r2SCAN on HSE06 geometries predicts that Ag on Zn's site next to Mg on Zn's site in wurtzite ZnO in P63mc (charge +1, spin 1, about C1 symmetry, nucleus: Zn with 4 O at 1.95 to 2.03 Å, 3.31 Å from the atom with the most spin) (remark: the isotropic part lacks core polarization) has an a_iso(⁶⁷Zn) of -5.42 MHz and an axial hyperfine parameter b(⁶⁷Zn) (where A∥ = a + 2b) of -0.58 MHz.